crystal, case, theory, remark, initial-state ΔBE(O 1s) vs. the O mean in the defect-free film [eV], "O 1s BE shift (initial state only, same atom, defective minus pristine) [eV]"
low-density non-crystalline InGaZnO4 (mass density 5.24 g/cm³), "O atom (bonded to 3 In and 1 Ga; 3.50 Å from the defect) at an O vacancy (charge +2; the missing O was bonded to 2 Ga and 1 Zn; nearest metals Zn at 2.3 Å, Ga at 2.5 Å, Ga at 2.7 Å, In at 3.3 Å and Ga at 3.8 Å)", r2SCAN, "not checked against measurements; a learned potential made the glass; includes a lasting rearrangement of the glass; without the cell's charged background, about 0.2 eV higher per unit of positive charge; with the core hole its sign may differ", 0.17, -0.18
In-Ga-O in the amorphous phase (In:Ga at. ratio 1:1), "O atom (bonded to 1 In and 2 Ga; 3.99 Å from the defect) at an O vacancy (charge 0; the missing O was bonded to 3 In; nearest metals In at 1.8 Å, In at 2.0 Å, In at 2.0 Å, Ga at 3.2 Å and In at 3.6 Å)", r2SCAN, not checked against measurements; a learned potential made the glass; with the core hole its sign may differ, -0.27, -0.10
amorphous indium gallium zinc oxide with an atomic ratio of In:Ga:Zn = 1:1:4, "O atom (bonded to 1 Ga and 3 Zn; 3.97 Å from the defect) at interstitial H (charge +1; as a hydroxyl; nearest metals Zn at 2.3 Å, Zn at 2.4 Å, Zn at 2.4 Å, In at 2.5 Å and Zn at 2.6 Å)", r2SCAN, "not checked against measurements; a learned potential made the glass; includes a lasting rearrangement of the glass; without the cell's charged background, about 0.2 eV higher per unit of positive charge; with the core hole its sign may differ", -0.03, 0.06
amorphous indium gallium zinc oxide with an atomic ratio of In:Ga:Zn = 1:3:2, "O atom (bonded to 1 In, 1 Ga and 1 Zn; 3.64 Å from the defect) at interstitial H (charge -1; as H on metal; nearest metals Zn at 1.7 Å, Zn at 1.7 Å, Ga at 2.8 Å, Ga at 3.0 Å and Ga at 3.4 Å)", r2SCAN, "not checked against measurements; a learned potential made the glass; usually not the lowest form at this charge; without the cell's charged background, about 0.2 eV higher per unit of positive charge; with the core hole its sign may differ", -0.28, -0.10